Computed values

Compound & Case & Functional & Effective coordination number of Ce & Mean bond length of cerium atoms [Å] & Effective coordination number of Zr & Mean bond length of zirconium atoms [Å] & Effective coordination number of Hf & Mean bond length of hafnium atoms [Å] \\
\hline
polar orthorhombic Hf$_{0.25}$Zr$_{0.75}$O$_2$ (space group 29) with a cation-site Ce fraction of 6.25% & stress-free, one quasi-random Zr23Hf7Ce2O64 cell & r2SCAN+rVV10 & 6.7 & 2.264 & 6.8 & 2.148 & 6.8 & 2.136 \\